Computed values

dielectric-dependent range-separated hybrid r2SCAN gives an adatom of Ti on free-standing monolayer PdSe2 (pentagonal) a stable charge state at midgap Fermi level of 0.00 e, a highest thermodynamically stable charge state of 1 e and a minimum stable charge state of -1 e.
r2SCAN+rVV10 predicts that one Fe atom on free-standing graphene with a six-atom hole (one ring) whose 6 rim atoms each carry one H (where it lands) has a Fe Bader charge of 0.51 e, a Hirshfeld-partitioned spin magnetization on Fe of 3.71 μ_B, a M_tot of 4 μ_B and a shortest Fe–C distance d_min of 2.10 Å.
HSE06-D3(BJ)//r2SCAN+rVV10 with a ωB97M-V cluster correction predicts that the etch step (*Si)(*SiH)2SiH + MeOH(g) → (*Si)(*SiH)2Si(OCH3) + H2(g) (MeOH replacing H) on H-Si(110) surface with each top Si atom singly terminated (1.25 nm² cell) (remark: r2SCAN+rVV10 missed its lab check on barriers) has a ΔE‡ relative to the adsorbed reactants of 1.70 eV, an energy of the transition state with respect to the infinitely separated reactants of 1.47 eV, an energy barrier for the back reaction from the adsorbed product complex of 2.18 eV and a largest forward energy span between any two states of the reaction profile, including desorption of 1.70 eV.
r2SCAN+rVV10//rev-vdW-DF2 predicts that WAl5 (P6322) has a heat of formation at 298 K from harmonic phonons of -0.170 eV/atom.
PBEsol on rescaled r2SCAN geometries predicts that O trapped at a vacancy of Mo in Mo3Si (Pm-3n) (O next to 1 Si and 2 Mo) (remark: not checked against measurements) has a vacancy trapping energy of interstitial oxygen neglecting zero-point energy (positive when trapping is favorable) of 2.13 eV and a zero-point-corrected vacancy binding energy E_bind of interstitial O (ZPE from r2SCAN, positive when binding is favorable) of 2.16 eV.
r2SCAN meta-GGA predicts that a Zn atom (bonded to 4 O; 3.47 Å from the defect) at an O vacancy holding two H (charge +2; as one H on metal and a hydroxyl; the missing O was bonded to 3 In and 1 Zn; nearest metals Zn at 1.7 Å, In at 2.2 Å, In at 2.3 Å, In at 2.5 Å and Zn at 3.0 Å) in a-InGaZnO4 (remark: not checked against measurements; a learned potential made the glass; without the cell's charged background, about 0.2 eV higher per unit of positive charge; with the core hole its sign may differ) has an initial-state contribution to the Zn 1s binding energy shift from the average over Zn atoms in the defect-free film of 0.48 eV and a defect-induced initial-state shift in the Zn 1s binding energy of the same atom of -0.01 eV.
transition-state theory with Eckart tunneling on PBE0-D3(BJ)//ωB97X-D3(BJ) gives TiF4 + (CH3)3CNH2 → Ti((CH3)3CNH)F3 + HF (protonolysis, gas phase) (remark: the same calculation in ωB97M-V missed its lab check on rates) a log10(k_∞/cm³ molecule⁻¹ s⁻¹) at 100 °C of -22.7, a log10(k_∞/cm³ molecule⁻¹ s⁻¹) at 200 °C of -21.0, a log10(k_∞/cm³ molecule⁻¹ s⁻¹) at 300 °C of -19.9 and a log10(k_∞/cm³ molecule⁻¹ s⁻¹) at 400 °C of -19.0.
RPBE//rev-vdW-DF2 predicts that BO* → B* + O* on Al/Ni-terminated NiAl(110) (remark: not checked against measurements) has a reaction energy E_rxn, non-interacting separate adsorbates of 0.88 eV.
r2SCAN-D4//ωB97X-D3(BJ) predicts that the gas-phase dissociative ionization e⁻ + Si2H5(NiPr2) → SiH3SiHN(CH(CH3)2)2 + H⁺ + 2 e⁻ (parent molecule: (diisopropylamino)disilane) (remark: not checked against measurements) has a 0 K thermochemical threshold energy of 17.02 eV.
ωB97X-D3(BJ) gives gaseous BBr2I⁺ (doublet, cation of: dibromoiodoborane) a highest Hirshfeld spin population among the bromine atoms of 0.26 and an I Hirshfeld spin population of 0.73.
r2SCAN molecular dynamics predicts that one impact of a neutral 8 eV He atom on W(100) without adsorbates (incident along the normal, on a line that passes 1.21 Å from W at the top and 1.58 Å from W at the top, slab at 0 K, depths below the host's highest atom, negative above it) (remark: one trajectory, not a mean) has a PE gain (t = 0.7 fs) of 0.05 eV, a PE gain (t = 4 fs) of 0.19 eV, a PE gain (t = 7.4 fs) of 0.55 eV, a PE gain (t = 10.9 fs) of 1.62 eV, a PE gain (t = 16.1 fs) of 5.86 eV and a PE gain (t = 20.4 fs) of 7.25 eV.
RPBE ΔSCF on r2SCAN+rVV10 geometries predicts that a C atom (bonded to 3 H and N; one of 2 alike) of intact adsorbed HNMe2 on uncovered (110) face of molybdenum (coverage 0.89 per nm²) (remark: not checked against measurements) has a core-level C 1s binding-energy shift (relative to C bonded to 3 H and N in gaseous HNMe2, after adding the adsorbate-free surface's work function) of -1.06 eV.
DLPNO-CCSD(T)/CBS//B3LYP-D4 plus ωB97M-V/SMD solvation gives acidic Si–O hydrolysis (cluster: Si(OSiH3)F2-OSiH3, model for: SiO2, etchant: aq. H3O⁺) (3 further explicit waters, etchant at 1 mol/L, associative path) (remark: this method missed its lab check; probably too high, as the hydronium must stay beside the bond) a Gibbs free energy of the reactant complex relative to the separated reactants at 25 °C of 44.7 kJ mol⁻¹, a G_rel of the 1st TS (forming Si–O bond, 25 °C, zero at separated reactants) of 82.2 kJ mol⁻¹, a ΔG(INT1, adduct) at 25 °C relative to separated reactants of 77.8 kJ mol⁻¹, a ΔG(separated reactants → TS2) at 25 °C (H transfer) of 89.4 kJ mol⁻¹, a Gibbs free energy of the second intermediate (adduct) relative to the separated reactants at 25 °C of 86.7 kJ mol⁻¹ and a G_rel of the 3rd intermediate (adduct, T = 25 °C, zero at isolated reactants) of 86.6 kJ mol⁻¹.
DFT (PBEsol) gives Ge-alloyed polar Pca2₁ ZrO2 with Ge on 6.25% of cation sites (clamped to the polar phase's (001) plane at +3% biaxial strain, in its own lowest orientation, one quasi-random Zr30Ge2O64 cell) (remark: not checked against measurements) a minimum pseudocubic lattice parameter of 4.946 Å, an intermediate pseudocubic lattice constant of 5.184 Å and a long-axis lattice parameter of the pseudocubic cell of 5.437 Å.
DFT (PBEsol) predicts that perovskite-type SrTiO3 ((110) film at +3% biaxial strain, space group Cc, pseudocubic axes a ≤ b, single domain at 0 K and fixed strain) (remark: the same calculation in r2SCAN+rVV10 missed its lab check; the cell is polar, so this may be a frozen ferroelectric's response; omits the quantum motion that keeps real SrTiO3 non-polar) has an out-of-plane ε_r between E = −1 and +1 MV/cm of 77.6, a change in out-of-plane polarization from 0 to 1 MV/cm of 6.79 μC cm⁻² and an energy density ∫E dP on charging to 1 MV/cm along the surface normal of 3.52 J/cm³.
PBEsol + transition-state theory with r2SCAN vibrations predicts that RuSi (Pm-3m) (0.2 at.% excess Si) (remark: the same calculation in r2SCAN missed its lab check on diffusion in compounds; a lower path may exist) has a diffusion activation energy Q at 300 °C for net transport of entire formula units (not tracer diffusion) of 4.10 eV, a log10 of the mass-transport (not tracer) diffusion coefficient of whole formula units in cm²/s at 100 °C of -54.8, a log10 of the mass-transport (not tracer) diffusion coefficient of whole formula units in cm²/s at 300 °C of -35.6 and a log10 of the mass-transport (not tracer) diffusion coefficient of whole formula units in cm²/s at 400 °C of -30.2.
ωB97M-V//ωB97X-D3(BJ) gives Al(CH3)3 + HI → Al(CH3)2I + CH4 (gas-phase protonolysis) a ΔH of reaction at 298 K of -159.1 kJ mol⁻¹, a ΔG of reaction at 100 °C and 1 bar of -157.3 kJ mol⁻¹, a ΔG of reaction at 200 °C and 1 bar of -156.8 kJ mol⁻¹, a ΔG of reaction at 300 °C and 1 bar of -156.1 kJ mol⁻¹ and a ΔG of reaction at 400 °C and 1 bar of -155.2 kJ mol⁻¹.
r2SCAN+rVV10 gives a Br atom (bonded to B; accepting an H bond from O; one of 3 alike) of intact adsorbed BBr3 on (101)-oriented α-cristobalite SiO2 with a single-silanol surface concentration of 4.9 × 10¹⁴ cm⁻² (coverage 0.61 per nm²) a Br-B bond distance of 2.02 Å, a H···A distance as acceptor A in O–H···A of 2.35 Å and a height h above the top non-H atom of the adsorbate-free slab of 2.1 Å.
LAK on r2SCAN geometries predicts that an O atom (bonded to 2 In and 1 Ga; 3.18 Å from the defect) at an O vacancy holding one H (charge +1; as H on metal; the missing O was bonded to 4 In; nearest metals In at 2.1 Å, In at 2.2 Å, In at 2.3 Å, Ga at 3.3 Å and In at 3.6 Å) in a-In-Ga-O (cation ratio In:Ga = 1:2) (remark: such values missed their lab check; a learned potential made the glass) has a nuclear quadrupole coupling constant C_Q of ¹⁷O of 4.43 MHz.
r2SCAN meta-GGA gives wurtzite AlN co-doped with Zn (8.33% of cation sites) and Si (8.33% of cation sites) ((0001) film at +2% biaxial strain, one quasi-random Al40Zn4Si4N48 cell, uniform polarization reversal through the layered hexagonal structure) (remark: not checked against measurements) an energy barrier to polarisation reversal, ΔE_b of 321.8 meV per formula unit, an energy of the switched state relative to the initial state, with the dopant sites unchanged of 0.8 meV per formula unit and a ½ΔP on switching, c-axis component of 127.3 μC cm⁻².
harmonic transition-state theory on r2SCAN+rVV10//rev-vdW-DF2 gives Al(N(CH3)3)* → Al* + N(CH3)3* on Al-terminated Al3Ti(110) (remark: the same calculation in rev-vdW-DF2 missed its lab check on barriers) a log10 of the forward rate constant in s⁻¹ at 200 °C of 6.1, a log10 of the forward rate constant in s⁻¹ at 300 °C of 7.4, a log10 of the forward rate constant in s⁻¹ at 400 °C of 8.3 and a log10 k_b (s⁻¹ per site, unit coverages) at 300 °C of 7.1.
rev-vdW-DF2 gives chain-C6(ad) → CCCC(ad) + C2(ad) on the Al–Ir termination of IrAl(110) (chain-C6: a chain of bare carbon atoms) (remark: this method missed its lab check) a reaction barrier measured from the adsorbed reactant of 1.26 eV.
r2SCAN with a full core hole gives an O atom (neighbours In at 2.02 Å (which has 4 O), In at 2.08 Å (6 O), Zn at 2.14 Å (5 O)) in amorphous mixed oxide of indium, gallium and zinc in the atomic proportions 2:1:2 (defect-free, quenched sample 2, 1 eV broadening, energy scale calibrated to ZnO's measured peak) (remark: such values missed their lab check; a learned potential made the glass) an oxygen K-edge photoabsorption onset (defined by σ reaching 0.25 Mb) of 530.39 eV, a centroid energy of the O K-edge absorption spectrum between 528 and 548 eV of 538.30 eV, a X-ray absorption peak energy E_p (O K edge, 1st of 4 peaks) of 532.9 eV, a position of the 2nd of 4 oxygen K-edge absorption peaks of 534.7 eV, a photon energy at the 3rd of 4 O K-edge absorption maxima of 536.3 eV and an E_peak (O K-edge XAS, peak 4 of 4) of 538.9 eV.
PBE0-D3(BJ)//ωB97X-D3(BJ) predicts that the gas-phase dissociative electron attachment e⁻ + SeMeCl → SeMe⁻ + Cl (remark: not checked against measurements) has a 0 K thermochemical threshold energy of 1.02 eV.
r2SCAN meta-GGA gives an In atom (bonded to 6 O; 2.51 Å from the defect) at interstitial H (charge -1; as H on metal; nearest metals In at 1.8 Å, In at 2.0 Å, In at 2.5 Å, In at 3.3 Å and In at 3.7 Å) in a-In2O3 (remark: not checked against measurements; a learned potential made the glass; usually not the lowest form at this charge; without the cell's charged background, about 0.2 eV higher per unit of positive charge; with the core hole its sign may differ) an initial-state contribution to the In 1s binding energy shift from the average over In atoms in the defect-free film of 0.07 eV and a defect-induced initial-state shift in the In 1s binding energy of the same atom of 0.10 eV.
r2SCAN meta-GGA predicts that Hf0.5Zr0.5O2 in space group Pca2₁ (No. 29) ((011) film at -3% biaxial strain, one quasi-random Hf16Zr16O64 cell) (remark: not checked against measurements) has a direction-averaged clamped-strain static permittivity of 22.6, an out-of-plane static relative permittivity of the film, strain-clamped of 24.5, an average high-frequency dielectric constant ε_∞ of 4.90, a low-frequency dielectric constant along [100], the long axis, at constant strain of 18.8, an ε_22(0), electronic plus ionic, at fixed strain of 24.6 and a static dielectric tensor component ε_33 at fixed strain, with 3 along the polar axis c of 24.3.
r2SCAN meta-GGA gives ZrO2 (monoclinic, P21/c) with an overall La cation-site occupancy of 12.5%, a compensating O-site vacancy fraction of 3.12% and dopants filling in sequence consecutive cation planes parallel to the polar phase's ac plane (stress-free, Zr28La4O62 cell) a direction-averaged clamped-strain static permittivity of 22.4, a lowest eigenvalue of the clamped static dielectric tensor of 19.4, a middle eigenvalue of the static dielectric tensor at fixed strain of 23.1 and a maximum principal value of the clamped static dielectric tensor (constant strain) of 24.5.
optB88-vdW//rev-vdW-DF2 gives O2 adsorbed on CoSi(100) exposing both Co and Si atoms (remark: the same calculation in rev-vdW-DF2 missed its lab check; some starts fell apart, so it may be short-lived) a surface binding energy of the adsorbate, E_b (negative if bound) of -2.40 eV and a formation energy ΔE_f with respect to gaseous H2O and H2 of 2.37 eV.
PBE0-D3(BJ) gives gaseous SH2 an interatomic distance between the central sulfur atom and the hydrogen atom of the ligand of 1.341 Å, an IAO net atomic charge on the central sulfur atom of -0.27 e and a QTAIM atomic charge q(S) at the central atom of 0.08 e.
HISS gives an O vacancy that has trapped two H in amorphous In–Ga–Zn oxide of composition In:Ga:Zn = 10:1:1 (remark: a learned potential made the glass; not checked against measurements) a site-to-site variation (standard deviation) of the +2/0 defect level of 0.18 eV and a σ of ε(+2/0) over sites, after any downhill hop at each charge of 0.21 eV.
rev-vdW-DF2 gives the reaction Mo(C6H6)* → Mo(cyclo[CCHCHCHCHCH])* + H* on Si-terminated tetragonal MoSi2(112) precovered with 9.7 Si per nm² (1.24 nm² cell) (remark: the layer has a lower arrangement that the search missed; the barrier may be far too high, as the path may not begin at the reactant's lowest pose; the surface itself rearranges; counts from the reactant's rearranged layer; the top may be too high, as its layer is in a higher form than the reactant's; the barrier may be too low, as DFT didn't follow the whole path) a C-H bond length in the transition state (breaking bond) of 1.67 Å, an imaginary frequency of the transition state (magnitude, rigid slab) of 728 cm⁻¹, a Q_ads^TS (Bader, net) of -0.02 e and a zero-point energy correction to the forward activation energy of -0.18 eV.
HSE06 on r2SCAN+rVV10 geometries gives Ti-doped monoclinic ZrO2 (P21/c) with 6.25% of cation sites substituted (clamped to the polar phase's (111) plane at 0% biaxial strain, in its own lowest orientation, one quasi-random Zr30Ti2O64 cell) (remark: not checked against measurements; the monoclinic phase is strongly distorted) a calculated bandgap energy (counting any defect levels) of 5.08 eV.